First-principles data

Compound  Space group  System  Method  Remark  Interstitial I–vacancy binding energy without zero-point correction (positive = attractive) [eV]  I–vacancy binding energy (relative to interstitial I, positive for attraction, with r2SCAN ZPE correction) [eV]
Ni3Si  Pm-3m  I trapped at a vacancy of Si, I next to 12 Ni  r2SCAN+rVV10 on rescaled r2SCAN geometries  not checked against measurements; the lowest interstitial has a host atom off its site, which may take a high barrier to reach; the whole cell distorts with the interstitial, so it may depend much on the cell's size; the small cell strains the interstitial, raising its energy  7.21  7.21